Calculated properties

Ag₂MgZn₆ (C2/m, #12) by PBEsol → average distance between Ag and its 12 nearest neighbours 2.812 angstrom
MnSb₂Sc₃Zr₃ (P6̄2m, #189), rhenium dopant on a manganese site, 16.7% Re by PBEsol → electronic density of states near the Fermi level (within about 0.4 eV) 1.088 states/eV per atom, spin polarization near the Fermi level 1.54 %, net μ_spin per cell 3.967 Bohr magnetons, largest local magnetic moment (spin contribution) 0.875 Bohr magnetons
Cu₄Pt₃ (I4/mmm, #139), (1 0 1)-oriented surface, 8.2 Å film by r2SCAN → electronic density of states near the Fermi level (within about 0.2 eV) 0.669 states/eV per atom
LiMgN (F-43m), (110) surface, 5.3 Å film by MACE-MPA-0 (machine-learned potential) → surface energy per unit area 1.29 J/m^2
CoGePt (P3m1, #156) by PBEsol → lowest q = 0 optical phonon frequency ν_opt (minus sign if imaginary) 90.93 cm^-1
RuTa (Cmmm, #65), (1 1 0)-oriented surface, 9.0 Å film by HSEsol → electronic density of states near the Fermi level (within about 0.2 eV) 0.351 states/eV per atom
NaNbO3 (R3c), Cd substituting for Na, 1 in 8 by SevenNet-0 (machine-learned potential) → substitution energy E_sub 2.06 eV
wolframite InTaO4 (P2/c), Lu substituting for Ta, 1 in 4 by r2SCAN+rVV10 → net μ_spin per cell 2 Bohr magnetons, largest local magnetic moment (spin contribution) 0.662 Bohr magnetons
La2AgCu (P4/mmm) by HSE06 → electronic density of states near the Fermi level (within about 0.2 eV) 0.747 states/eV per atom, average band velocity magnitude at EF 4.993 10⁵ m/s
Cr₃Pd₂V₃ (R32, #155) by PBEsol → ΔHf 0.01 eV atom⁻¹
LaPdRuY (F4̄3m, #216) by MACE-MPA-0 (machine-learned potential) → ΔHf -0.51 eV atom⁻¹
AgCu7 (P4/mmm), (110) surface, 9.2 Å film by HSE06 (remark: doubtful: it includes the strain energy of another functional's geometry) → surface energy per unit area 1.21 J/m^2